First-principles data

Task: estimate the DFT (r2SCAN) result for rhombohedral Ba2Rh3Cd [R-3m, no. 166].
Answer: net magnetic moment 0.00 μB per atom

Q: What does DFT (r2SCAN) give for Hg2SiF6 [R3m]?
A: The net magnetic moment is 0.00 μB per atom.

Task: estimate the DFT (r2SCAN) result for Yb2CdPb [P4/mmm].
Answer: net magnetic moment 0.00 μB per atom

Task: estimate the r2SCAN+rVV10 result for KTlWO4 [Pnma].
Answer: net magnetic moment 0.00 μB per atom

Q: What does DFT (r2SCAN) give for hexagonal LaIr3B2 [P6/mmm, no. 191]?
A: The net magnetic moment is 0.00 μB per atom.

Q: What does DFT (r2SCAN) give for hexagonal Ca3NiC6 [P63/m, no. 176]?
A: The net magnetic moment is 0.00 μB per atom.

Task: estimate the DFT (r2SCAN) result for B2 MgTl [Pm-3m].
Answer: net magnetic moment 0.00 μB per atom

Q: What does DFT (r2SCAN) give for Rb4ZrTe3Se [Pnma]?
A: The net magnetic moment is 0.00 μB per atom.